Rb3Au7 (Cmmm), r2SCAN structure, axes a < c < b by DFT (r2SCAN) → mean Fermi velocity vF 8.17 ×10⁵ m/s
LiIr3 (Imm2), r2SCAN structure, axes a < c < b by r2SCAN+SOC → mean Fermi velocity vF 5.49 ×10⁵ m/s